{"compound": "triclinic C₁₉H₁₆N₂", "space_group": "P1̄", "method": "DFT-HSE06", "computed lowest direct bandgap [eV]": 3.35, "computed band-gap energy (incl. SOC) [eV]": 3.08}
{"compound": "CsNpBr6", "space_group": "C2/c", "method": "DFT-HSE06", "computed lowest direct bandgap [eV]": 1.77}
{"compound": "MgMnFeO4", "space_group": "P4122", "method": "DFT-HSE06", "computed lowest direct bandgap [eV]": 2.18}
{"compound": "CsTlNiI4", "space_group": "P21/m", "method": "r2SCAN+U+rVV10", "computed lowest direct bandgap [eV]": 1.71, "computed band-gap energy (incl. SOC) [eV]": 1.50}
{"compound": "monoclinic La₄N₂Se₃", "space_group": "C2/c", "method": "DFT-HSE06", "computed lowest direct bandgap [eV]": 2.41, "computed band-gap energy (incl. SOC) [eV]": 2.37}
{"compound": "ZnMoN2", "space_group": "P63mc", "method": "DFT-HSE06", "computed lowest direct bandgap [eV]": 2.05, "computed band-gap energy (incl. SOC) [eV]": 0.54}
{"compound": "Cs3LaHo2Se6", "space_group": "C2/m", "method": "r2SCAN+rVV10", "remark": "4f levels left out", "computed lowest direct bandgap [eV]": 2.56}
{"compound": "tetragonal BaCe₂FeS₅", "space_group": "I4/mcm", "method": "DFT-HSE06", "computed lowest direct bandgap [eV]": 2.28}